DFT results

| Compound | System | Theory | Remark | VBM depth below vacuum [eV] |
|---|---|---|---|---|
| CPH6F | sheet | PBEsol | doubtful | 6.77 |